DFT (PBEsol) gives V_In⁰ (site 1 of 3) in rhombohedral Sc2In3N5 (#160) (30-atom supercell) a total spin magnetic moment of the cell of 3 μ_B and a largest local spin magnetic moment μ_spin of 0.689 μ_B.
DFT (PBEsol) predicts that Cu_Sn in orthorhombic Sr3Sn2O7 (#63) (1/4 substitution) (remark: doubtful) has a total spin magnetic moment of the cell of 0.375 μ_B and a largest local spin magnetic moment μ_spin of 0.161 μ_B.
r2SCAN+rVV10 predicts that Se_Mo in MoO3-II (#11) (12.5% Se doping) (remark: doubtful) has a lattice parameter c of 7.213 Å.
r2SCAN meta-GGA gives Mn_Bi in monoclinic Au6Sn2Bi (#15) (1/4 substitution) a unit-cell parameter a of 11.69 Å, a unit-cell edge length b of 9.230 Å, a lattice parameter c of 7.854 Å, a mean dopant-site bond length (CN = 10) of 2.933 Å and a ΔV_atom/V_atom of -0.793 %.
DFT (PBEsol) gives V_Al⁰ (next to 1 As and 3 P) in monoclinic InAl3P3As (#5) (48-atom supercell) a total spin magnetic moment of the cell of 1 μ_B and a largest local spin magnetic moment μ_spin of 0.138 μ_B.
OFR2 gives Ge_Pt in fluorite-type PtSn2 (1/8 substitution) (remark: doubtful: it includes the strain energy of another functional's geometry) a substitutional energy of 2.66 eV.
DFT (PBEsol) gives V_Au⁰ (site 2 of 5) in tetragonal Au12AgZn3 (#123) (32-atom supercell) a density of states within about 0.4 eV of the Fermi energy of 0.289 states/eV per atom.
PET-OMat-S (machine-learned potential) predicts that tetragonal Sc3AuAl2 (#123) has a C44 of 70.32 GPa and a Poisson's ratio (Hill) of 0.326.
HSE12s gives monoclinic HfNbCoSi2 (#12) a density of states within about 0.4 eV of the Fermi energy of 0.364 states/eV per atom.
r2SCAN meta-GGA gives a (010)-oriented surface of monoclinic TaW2Mo4 (#8) (6.3 Å slab) a work function φ of 4.06 eV.
HISS predicts that Sb_Te (site 1 of 4) in trigonal TaMoSe2Te2 (#156) (1/12 substitution) (remark: doubtful) has a total spin magnetic moment of the cell of 6.517 μ_B and a largest local spin magnetic moment μ_spin of 0.635 μ_B.
HSE06 hybrid DFT gives a (001)-oriented surface of monoclinic Ca2Ir2Al3 (#12) (12.8 Å slab) (remark: doubtful) a density of states within about 0.2 eV of the Fermi energy of 0.334 states/eV per atom.
DFT-LDA gives tetragonal V2CoRu (#123) a density of states within about 0.4 eV of the Fermi energy of 1.383 states/eV per atom, a degree of spin polarisation around EF of 12.03 % and a largest local spin magnetic moment μ_spin of 1.182 μ_B.
DFT (PBEsol) predicts that triclinic RbSnCl2I (#2) (remark: doubtful) has a mh* (harmonic average over directions) of 0.340 mₑ.
PBEsol0 predicts that Sb_Te (next to 4 Zn) in trigonal HgZn2S2Te (#156) (1/8 substitution) (remark: doubtful: the run may have ended in a false, metastable or unconverged electronic or spin state) has a total spin magnetic moment of the cell of 0.000 μ_B and a largest local spin magnetic moment μ_spin of 0.106 μ_B.
r2SCAN+D3(BJ) predicts that an isolated sheet of monoclinic HfZrS3Te (#6) (2-layer stack) (remark: doubtful) has an ionization potential (IP) of 5.18 eV.